First-principles data

We ran PBEsol on HSE06 geometries on the (N_O + Mg_Hf) complex in m-HfO2 (charge +2, spin 1/2, on the O site with 3 Hf at a mean 2.08 Å, about C1 symmetry, nucleus: Hf with 7 O at 2.07 to 2.26 Å, 3.31 Å from the atom with the most spin) (remark: the isotropic part lacks core polarization) and found that its isotropic hyperfine coupling constant of ¹⁷⁷Hf is 23.8 MHz and its ¹⁷⁷Hf anisotropic hyperfine parameter b (A∥ = a + 2b) is 2.79 MHz.